[HSE] Nb2Ru [No. 139], (001) surface, 19.1 Å film: E_vac − EF = 4.18 eV
[r²SCAN] Sr2LaF8 [No. 71], (001) surface, 18.2 Å film: E_vac − EF = 6.64 eV
[r²SCAN] CaPtGe [No. 14], (001) surface, 3.5 Å film: E_vac − EF = 3.55 eV
[LDA] RhNiCu2 [No. 119], (100) surface, 3.6 Å film (remark: doubtful): E_vac − EF = 5.15 eV